cubic Ge12Si5 (111) (Fd-3m), slab: large by the study of adsorption in HSE06 (starting from r²SCAN's structures) => hydrogen adsorption energy calculated with the HSE06 hybrid functional -0.31 eV
monoclinic BiCa2O6Sb (P21/c) by r2SCAN => D_calc 6.17 g/cm^3, signed distance to the hull of all other phases (positive above) 29 meV/atom, cohesive energy per atom 4.85 eV/atom
triclinic AlGa3O16Sb2Ta2 (010) (P1) by the study of adsorption in HSE06 (starting from r²SCAN's structures) => hydrogen adsorption energy calculated with the HSE06 hybrid functional -0.54 eV
orthorhombic Co4MnNiYb3 (Imma) by r2SCAN => magnetization M 1.06 μB per atom
Sc3Ge2Te (Pmmn) by a learned potential, on slabs that it relaxed and DFT didn't => Wulff-averaged surface energy from slabs optimized by a machine learning interatomic potential without DFT relaxation 0.58 J/m², fractional contribution of the dominant facet family to the Wulff surface area, using MLFF-relaxed rather than DFT-relaxed slabs 60 %, Wulff shape flatness (MLIP-relaxed slabs, no DFT relaxation) 3.23, elongation of the equilibrium crystal shape from slabs relaxed with a machine-learned potential rather than DFT 1.04, Wulff shape sphericity (MLIP-relaxed slabs, no DFT relaxation) 0.71
Ta5Fe5Ru5Ga3Al2 (P4/nmm) by r2SCAN => bulk modulus K 202 GPa
tetragonal Ba4Hf2O11Sc2 (P4/mmm) by r2SCAN => magnetization M 0.00 μB per atom
monoclinic B2Br4CdDy3FH8O2 (Pm) by r²SCAN+rVV10, without spin-orbit coupling, over all directions => m_e* 0.66 m_e
hexagonal Pd2SnSr (10-13) (P63/mmc) by r2SCAN => work function 3.59 eV
trigonal B8Ca23GeO24Sb8 (P3) by r²SCANh => magnetization M 0.00 μB per atom
tetragonal Be2MgTe5Zn2 (001) (P-4m2) by r2SCAN => γ_surf 0.46 J/m²
monoclinic HN5Nb2Sc2 (C2) by r2SCAN => mean atomic volume 10.7 Å^3/atom
trigonal CNb2Se2 (P-3c1) by r²SCAN+rVV10 => interlayer slip barrier per unit area 0.18 meV/Å^2, interlayer slip barrier (harder-to-shear interface if there are two) 0.18 meV/Å^2
rhombohedral Ba6Na4Rb2Sr3Te12 (R3) by G0W0 from r²SCAN (with r²SCAN's spin-orbit coupling added) => theoretical direct bandgap E_g,dir (G0W0 with SOC) 3.59 eV, theoretical E_g,dir − E_g (G0W0+SOC) 0.00 eV
orthorhombic Ge9Li2Mg15Sc (331) (F222) by r2SCAN (remark: on the ScMg8 side of (331), N next to Sc, H to Ge and Sc) => r²SCAN barrier height ΔE‡ for dissociating adsorbed NH3 0.95 eV, E_TS(NH3 dissociation, r²SCAN) -0.37 eV
tetragonal BNOPdSr2 (111) (P4/nmm) by r²SCAN+rVV10 => γ_surf 0.88 J/m²
orthorhombic ordered WSe0.5S1.5 (Pnma) by HSE06 => theoretical E_gap 1.71 eV
tetragonal BiGa4In12P15 (P-4m2) by r2SCAN => mean atomic volume 25.0 Å^3/atom
rhombohedral EuHg7S8Se8Zn8 (R3m) by r²SCAN+rVV10 => mean atomic volume 24.4 Å^3/atom
Y3InAs4 (Pm-3m) by r2SCAN => bulk modulus K 78 GPa
hexagonal Cs2PdS (P63/mmc) by r2SCAN => mean atomic volume 35.4 Å^3/atom
rhombohedral C6Zr7 (R-3) by r2SCAN => bulk modulus K 196 GPa
rhombohedral Mg5SSe3Te (R-3m) by r2SCAN => formation enthalpy -1.38 eV/atom
cubic ordered Zr0.25Ti0.75N (Pm-3m), neutral N monovacancy by r2SCAN => change in net magnetic moment per vacancy 0.00 μB